{"compound": "D019 MoRh3", "system": "relaxed using the r2SCAN functional", "method": "LAK + Boltzmann transport with a constant mean free path", "remark": "not checked against measurements", "orbital contribution to the transverse MR ratio (3-axis avg., B·λ = 100 T·nm) [%]": 1.2, "orbital contribution to the transverse MR ratio (3-axis avg., B·λ = 1000 T·nm) [%]": 37, "longitudinal orbital MR ratio [ρ(B) − ρ(0)]/ρ(0) at Bℓ = 100 T nm, three-axis mean [%]": 0.39, "longitudinal orbital MR ratio [ρ(B) − ρ(0)]/ρ(0) at Bℓ = 1000 T nm, three-axis mean [%]": 7.0}
{"compound": "dinickel silicide", "space_group": "#62", "system": "H(i) migration, ∥ [010] (fastest axis), w/o tunneling", "method": "r2SCAN + harmonic transition-state theory", "remark": "not checked against measurements; reaching this path from the most stable site may cost more", "log10 of the diffusion coefficient in m²/s at 100 °C": -12.5, "log10 of the diffusion coefficient in m²/s at 400 °C": -9.6, "log10 of the diffusion coefficient in m²/s at 800 °C": -8.3, "activation energy for diffusion from the Arrhenius slope at 400 °C [eV]": 0.48, "log₁₀[D₀/(m² s⁻¹)] at 400 °C": -6.0}
{"compound": "isolated Ca⁰–Nb⁰ atom pair", "system": "lowest state found, referenced to the free atoms", "method": "scalar-relativistic r2SCAN", "remark": "not checked against measurements", "E_int at R = 0.6 Å [eV]": 842.2, "E_int at R = 0.7 Å [eV]": 513.0, "E_int at R = 0.8 Å [eV]": 316.1, "E_int at R = 0.9 Å [eV]": 194.8, "E_int at R = 1 Å [eV]": 124.5, "E_int at R = 1.1 Å [eV]": 80.91}
{"compound": "amorphous InGaZnO4 of low density (5.53 g/cm³)", "system": "O atom (bonded to 1 In, 1 Ga and 2 Zn; 2.69 Å from the defect) at an O vacancy (charge +2; the missing O was bonded to 1 In, 1 Ga and 1 Zn; nearest metals Ga at 1.8 Å, Zn at 1.8 Å, In at 2.2 Å, Zn at 2.8 Å and Zn at 3.3 Å)", "method": "r²SCAN", "remark": "not checked against measurements; a learned potential made the glass; without the cell's charged background, about 0.2 eV higher per unit of positive charge; with the core hole its sign may differ", "initial-state chemical shift of the O 1s binding energy from its mean in the defect-free film [eV]": 0.12, "defect-induced initial-state shift in the O 1s binding energy of the same atom [eV]": 0.15}
{"compound": "Ru", "space_group": "P63/mmc", "system": "randomly placed P atoms on Ru sites, 3.1 per 100 lattice sites", "method": "GGA-PBEsol", "N(EF) [states/(eV atom)]": 0.79}
{"compound": "W(110) with its terrace covered by 3.5 Br per nm²", "system": "etch step *WBr3 + *Br → WBr4(g) (the W is an adatom, and takes Br from the terrace), cell area 1.13 nm²", "method": "RPBE//r2SCAN+rVV10", "remark": "not checked against measurements; the open-shell product is less sure", "ΔE_des of the volatile product from its most stable adsorbed configuration located [eV]": 3.22}
{"compound": "SiO2(101) (α-cristobalite, single SiOH: 4.9 nm⁻²)", "system": "C atom (in C5H13O2Si; bonded to 2 H, C and Si) of the adsorbed product of the step O-H* + Si(nPr)(OMe)3 → O-Si(nPr)(OMe)2* + MeOH, coverage 0.61 × 10¹⁴ cm⁻²", "method": "PBEsol ΔSCF on r2SCAN+rVV10 geometries", "remark": "its lab check passed, but had no case like this; the product may have lower forms", "C 1s core ionization energy (relative to the vacuum level of the surface with no adsorbate, calibrated using one experimental peak) [eV]": 290.28}
{"compound": "a-Hf0.5Zr0.5O2/a-SiO2 stack", "system": "O atom (bonded to 1 Si at 1.59 Å and 1 Hf at 2.04 Å with an angle of 127°; 0.5 Å into the amorphous Hf0.5Zr0.5O2 from the interface) in a stack", "method": "r2SCAN ΔSCF on HSE06 geometries", "remark": "atoms' shifts narrowly missed their lab check; one small model of the interface", "ΔEB(O 1s) referenced to the average line position inside the a-Hf0.5Zr0.5O2 layer [eV]": 0.39}